Computed values

compound, system, method, uniaxial membrane stress (negative in compression) [N/m]
HfZrSn2Se8, "sheet, -2.4% uniaxial strain along a shortest lattice vector", PBEsol, -0.625
Mo1 S3, "two-dimensional structure, +1.5% uniaxial strain along the shortest lattice vector", PBE, 0.550